DFT results

bare W(110), reaction Hf(NMe2)4 → C8H23HfN4* + H* (by C-H scission; Hf(NMe2)4 = tetrakis(dimethylamido)hafnium) at a full inhibitor layer of CF3C2H4SH (bound by CF3C2H4SH → C3H4SF3* + ½ H2; 6.1 per nm²), 1.48 nm² cell, gas at 10 Pa by transition-state theory on r2SCAN+rVV10 (remark: not checked against measurements; from a constrained structure, not a true saddle; with estimated vibrations) -> Arrhenius activation energy of the reaction from the adsorbed state at 250 °C 7.63 eV, base-10 logarithm of the Arrhenius A factor for reaction from the adsorbed precursor state in s⁻¹ at 250 °C 8.5, log10 of the first-order rate constant for reaction of the adsorbed species, in s⁻¹, at 250 °C -65.0, log10 of the reaction probability at 250 °C -79.3
hydroxylated m-ZrO₂(1̄11) with 4.5 × 10¹⁴ bridging OH/cm², reaction O-H* + MoO2Cl2 → O-MoO2Cl* + HCl at a full inhibitor layer of butanethiol (bound by BuSH + OH* → C4H9S* + H2O; 3.0 per nm²), surface cell area 1.33 nm², p = 10 Pa by transition-state theory on r2SCAN+rVV10 (remark: not checked against measurements; from a constrained structure, not a true saddle; the products lie above the transition state; with estimated vibrations) -> Arrhenius activation energy of the reaction from the adsorbed state at 400 °C 1.21 eV, log10 of the first-order rate constant for reaction of the adsorbed species, in s⁻¹, at 400 °C 4.1, log10 of the reaction probability at 400 °C -0.1
amorphous SiO2 with 4.1 OH per nm², reaction O-H* + MoCl5 → O-MoCl4* + HCl at a full inhibitor layer of octylphosphonic acid (bound by OctPO3H2 + OH* → PC8H18O3* + H2O; 4.1 per nm²), less one molecule per cell,, 1.45 nm² cell, gas at 10 Pa by transition-state theory on optB88-vdW//r2SCAN+rVV10 (remark: not checked against measurements; an unconfirmed saddle; one patch of a glass that a learned potential made; the reference layer relaxed to a lower form; the slab has a lower form; with estimated vibrations) -> Arrhenius activation energy of the reaction from the adsorbed state at 400 °C 1.15 eV, log10 of the first-order rate constant for reaction of the adsorbed species, in s⁻¹, at 400 °C 3.2, log k_b (base 10, backward reaction, s⁻¹) at 400 °C 1.6, log10 of the reaction probability at 400 °C -7.5
bare Ru(0001), reaction Hf(NMe2)4 → C8H23HfN4* + H* (by C-H scission; Hf(NMe2)4 = tetrakis(dimethylamido)hafnium) at a full inhibitor layer of pentanenitrile (bound by BuCN → C5H8N* + ½ H2; 2.5 per nm²), less one molecule per cell,, 1.57 nm² cell, gas at 10 Pa by transition-state theory on r2SCAN+rVV10 (remark: not checked against measurements; a higher saddle may lie on the way; an unconfirmed saddle; with estimated vibrations) -> Arrhenius activation energy of the reaction from the adsorbed state at 250 °C 0.02 eV, base-10 logarithm of the Arrhenius A factor for reaction from the adsorbed precursor state in s⁻¹ at 250 °C 13.1, log10 of the first-order rate constant for reaction of the adsorbed species, in s⁻¹, at 250 °C 12.9, log10 of the reaction probability at 250 °C 0.0
β-Si3N4(0001) with 6.0 OH and 6.0 NH per nm², carrying the product of O-H* + RuCpEt(CO)2 → O-Ru(C5H5)(CO)2* + C2H6, reaction Ru(C5H5)(CO)2* + H2 → RuH(C5H5)(CO)2* + H* (with that H on an atom that held the fragment), surface cell area 1.50 nm², p = 10 Pa by transition-state theory on HSE06-D3(BJ)//r2SCAN+rVV10 (remark: not checked against measurements; the slab has a lower form) -> Arrhenius activation energy of the reaction from the adsorbed state at 250 °C 1.48 eV, log10 of the first-order rate constant for reaction of the adsorbed species, in s⁻¹, at 250 °C -2.8, log10 of the reaction probability at 250 °C -15.6
clean (111) surface of copper, reaction [C6H5N]H* + Cu(hfac)2 → [C6H5N]Cu(hfac)* + Hhfac (Cu(hfac)2 = bis(hexafluoroacetylacetonato)copper) at a full inhibitor layer of aniline (bound by aniline → C6H6N* + ½ H2; 5.4 per nm²), surface cell area 1.48 nm², p = 10 Pa by transition-state theory on rev-vdW-DF2//r2SCAN+rVV10 (remark: not checked against measurements; a lower path may exist; crowded by its periodic images; from a constrained structure, not a true saddle; with estimated vibrations) -> Arrhenius activation energy of the reaction from the adsorbed state at 250 °C 6.09 eV, log10 of the first-order rate constant for reaction of the adsorbed species, in s⁻¹, at 250 °C -44.6
wurtzite-phase ZnO(0001) hydroxylated to a coverage of 5.6 bridge-bonded OH per nm², reaction Ru(tmm)(CO)3 → RuC7H6O3* (in which the surface's O-H bond parts; Ru(tmm)(CO)3 = tricarbonyl(trimethylenemethane)ruthenium) at a full inhibitor layer of (dimethylamino)trimethylsilane (bound by SiMe3(NMe2) + H* → SiC3H9* + C2H7N; 2.8 per nm²), less one molecule per cell,, surface cell area 1.44 nm², p = 10 Pa by transition-state theory on ωB97M-V//r2SCAN+rVV10 (remark: not checked against measurements; the polar slab has an unscreened field; with estimated vibrations) -> Arrhenius activation energy of the reaction from the adsorbed state at 250 °C 0.86 eV, log10 of the first-order rate constant for reaction of the adsorbed species, in s⁻¹, at 250 °C 3.7, log10 of the site-normalised forward rate (s⁻¹) at 250 °C, reverse step neglected -2.1
clean (0001) surface of cobalt, reaction [C4H9O3P]H* + Hf(NMe2)4 → [C4H9O3P]Hf(NMe2)3* + HNMe2 (Hf(NMe2)4 = tetrakis(dimethylamido)hafnium) at a full inhibitor layer of butylphosphonic acid (bound by BuPO3H2 → PC4H10O3* + ½ H2; 5.4 per nm²), surface cell area 1.47 nm², p = 10 Pa by transition-state theory on optB88-vdW//r2SCAN+rVV10 (remark: not checked against measurements; a structure isn't fully relaxed; from a constrained structure, not a true saddle; with estimated vibrations) -> Arrhenius activation energy of the reaction from the adsorbed state at 250 °C 4.62 eV, log10 of the first-order rate constant for reaction of the adsorbed species, in s⁻¹, at 250 °C -34.6, log10 of the reaction probability at 250 °C -47.3
clean TiN(100) surface, reaction [C4H9S]* + MoO2(acac)2 → acac* + [C4H9S]MoO2(acac) (MoO2(acac)2 = bis(acetylacetonato)dioxomolybdenum) at a full inhibitor layer of butanethiol (bound by BuSH → C4H9S* + ½ H2; 5.6 per nm²), less one molecule per cell,, surface cell area 1.78 nm², p = 10 Pa by transition-state theory on r2SCAN+rVV10 (remark: not checked against measurements; a higher saddle may lie on the way; a structure isn't fully relaxed; from a constrained structure, not a true saddle; its electronic state is in doubt; the reference layer relaxed to a lower form; with estimated vibrations) -> Arrhenius activation energy of the reaction from the adsorbed state at 250 °C 2.60 eV, base-10 logarithm of the Arrhenius A factor for reaction from the adsorbed precursor state in s⁻¹ at 250 °C 10.4, log10 of the first-order rate constant for reaction of the adsorbed species, in s⁻¹, at 250 °C -14.7
(0001) surface of wurtzite CoO bearing 5.7 bridging OH groups per square nanometre, representing cobalt native oxide, reaction O-H* + HfCl4 → O-HfCl3* + HCl at a full inhibitor layer of (dimethylamino)trimethylsilane (bound by SiMe3(NMe2) + H* → SiC3H9* + C2H7N; 2.8 per nm²), less one molecule per cell,, surface cell area 1.40 nm², p = 10 Pa by transition-state theory on rev-vdW-DF2//r2SCAN+rVV10 (remark: not checked against measurements; from a constrained structure, not a true saddle; the products lie above the transition state; this method nearly closes the oxide's gap; with estimated vibrations) -> Arrhenius activation energy of the reaction from the adsorbed state at 250 °C 0.89 eV, log10 of the first-order rate constant for reaction of the adsorbed species, in s⁻¹, at 250 °C 4.6, log10 of the reaction probability at 250 °C 0.0
bare TaN(100), cubic phase, distorted, reaction Ru(dmbd)(CO)3 → C9H9O3Ru* + H* (by C-H scission, on the surface's metal atoms; Ru(dmbd)(CO)3 = tricarbonyl(2,3-dimethylbutadiene)ruthenium), surface cell area 1.54 nm², p = 10 Pa by transition-state theory on rev-vdW-DF2//r2SCAN+rVV10 (remark: this method missed its lab check on sticking probabilities; a structure isn't fully relaxed; includes a rearrangement of the surface; its electronic state is in doubt; other bonds change too; the adsorbed molecule has a nearly broken bond; the ideal slab's distortion is peculiar to this cell; with estimated vibrations) -> Arrhenius activation energy of the reaction from the adsorbed state at 250 °C 0.80 eV, log10 of the first-order rate constant for reaction of the adsorbed species, in s⁻¹, at 250 °C 5.9
bare Rh(111), reaction SiMe3(NMe2) → C5H14NSi* + H* (by C-H scission; SiMe3(NMe2) = (dimethylamino)trimethylsilane), 0.99 nm² cell, gas at 10 Pa by transition-state theory on rev-vdW-DF2//r2SCAN+rVV10 (remark: this method missed its lab check on sticking probabilities; its electronic state is in doubt; r2SCAN+rVV10's magnetism here may be an artefact; with estimated vibrations) -> Arrhenius activation energy of the reaction from the adsorbed state at 250 °C 0.29 eV, log10 of the first-order rate constant for reaction of the adsorbed species, in s⁻¹, at 250 °C 9.6, log k_b (base 10, backward reaction, s⁻¹) at 250 °C 4.9, log10 of the reaction probability at 250 °C 0.0
amorphous MoO3 with 4.1 OH per nm² (a model of molybdenum's native oxide), carrying the product of Ru(dmbd)(CO)3 → Ru(dmbd)(CO)2* + CO, reaction Ru(dmbd)(CO)2* + H2 → RuH(dmbd)(CO)2* + H* (with that H on an atom that held the fragment), surface cell area 1.46 nm², p = 10 Pa by transition-state theory on rev-vdW-DF2//r2SCAN+rVV10 (remark: not checked against measurements; from a constrained structure, not a true saddle; its electronic state is in doubt; one patch of a glass that a learned potential made; the adsorbed and transition states count from slightly different forms of the surface; the precursor's own reaction is doubtful; the reference surface relaxed to a lower form; with estimated vibrations) -> Arrhenius activation energy of the reaction from the adsorbed state at 250 °C 0.59 eV, log10 of the first-order rate constant for reaction of the adsorbed species, in s⁻¹, at 250 °C 7.9
bare amorphous Al2O3, reaction Ru(dmbd)(CO)3 → RuC9H10O3* (in which its C bonds to the surface's O; Ru(dmbd)(CO)3 = tricarbonyl(2,3-dimethylbutadiene)ruthenium), 1.11 nm² cell, gas at 10 Pa by transition-state theory on optB88-vdW//r2SCAN+rVV10 (remark: r2SCAN+rVV10 missed its lab check on sticking probabilities; one patch of a glass that a learned potential made) -> Arrhenius activation energy of the reaction from the adsorbed state at 250 °C 0.56 eV, log10 of the first-order rate constant for reaction of the adsorbed species, in s⁻¹, at 250 °C 7.6, log k_b (base 10, backward reaction, s⁻¹) at 250 °C 9.5, log10 of the site-normalised forward rate (s⁻¹) at 250 °C, reverse step neglected 3.8
a-HfO₂ slab with 6.7 surface OH per nm², reaction O-H* + HfI4 → O-HfI3* + HI at a full inhibitor layer of (dimethylamino)trimethylsilane (bound by SiMe3(NMe2) + H* → SiC3H9* + C2H7N; 2.5 per nm²), less one molecule per cell,, surface cell area 1.19 nm², p = 10 Pa by transition-state theory on rev-vdW-DF2//r2SCAN+rVV10 (remark: not checked against measurements; a higher saddle may lie on the way; a lower path may exist; from a constrained structure, not a true saddle; one patch of a glass that a learned potential made; the rate leaves out the wait in a deeper state, so may be far too fast; the top may be a constrained point on the way into the layer; with estimated vibrations) -> Arrhenius activation energy of the reaction from the adsorbed state at 250 °C 0.78 eV, log10 of the first-order rate constant for reaction of the adsorbed species, in s⁻¹, at 250 °C 5.3
Ge(100)-2×1:H, with a single H on every dimer atom, reaction Ge-H* + Si2H6 → Ge-SiH2(SiH3)* + H2, surface cell area 1.28 nm², p = 10 Pa by transition-state theory on ωB97M-V//r2SCAN+rVV10 (remark: r2SCAN+rVV10 missed its lab check on sticking probabilities; other bonds change too) -> Arrhenius activation energy of the reaction from the adsorbed state at 250 °C 2.28 eV, log10 of the first-order rate constant for reaction of the adsorbed species, in s⁻¹, at 250 °C -8.8, log k_b (base 10, backward reaction, s⁻¹) at 250 °C -11.1, log10 of the reaction probability at 250 °C -20.5
bare Mo(110), reaction MoO2Cl2 → MoOCl2* + O* at a full inhibitor layer of octylphosphonic acid (bound by OctPO3H2 → PC8H18O3* + ½ H2; 5.9 per nm²), 1.54 nm² cell, gas at 10 Pa by transition-state theory on optB88-vdW//r2SCAN+rVV10 (remark: not checked against measurements; a structure isn't fully relaxed; from a constrained structure, not a true saddle; the inhibitors move aside, over an unknown barrier; with estimated vibrations) -> Arrhenius activation energy of the reaction from the adsorbed state at 400 °C 4.57 eV, log10 of the first-order rate constant for reaction of the adsorbed species, in s⁻¹, at 400 °C -22.7, log10 of the reaction probability at 400 °C -35.4
amorphous Ta₂O₅ (4.7 OH·nm⁻²) following chemisorption of Ru(chd)(CO)₃ as Ru(chd)(CO)₂* + CO, reaction Ru(chd)(CO)2* + H2 → Ru(chd)(CO)2(H2) (which leaves the surface), surface cell area 1.27 nm², p = 10 Pa by transition-state theory on ωB97M-V//r2SCAN+rVV10 (remark: not checked against measurements; one patch of a glass that a learned potential made; the precursor's own reaction is doubtful; the saddle may be that of another motion; the slab has a lower form) -> Arrhenius activation energy of the reaction from the adsorbed state at 250 °C 0.61 eV, log10 of the first-order rate constant for reaction of the adsorbed species, in s⁻¹, at 250 °C 6.4, log k_b (base 10, backward reaction, s⁻¹) at 250 °C 6.8, log10 of the reaction probability at 250 °C -6.1
H-terminated Si(110) (one H per top-layer Si atom), reaction Mo(CO)6 → Mo(CO)5* + CO, surface cell area 1.25 nm², p = 10 Pa by transition-state theory on rev-vdW-DF2//r2SCAN+rVV10 (remark: this method missed its lab check on sticking probabilities) -> Arrhenius activation energy of the reaction from the adsorbed state at 250 °C 1.49 eV, log10 of the first-order rate constant for reaction of the adsorbed species, in s⁻¹, at 250 °C -1.2, log k_b (base 10, backward reaction, s⁻¹) at 250 °C 5.2, log10 of the reaction probability at 250 °C -15.8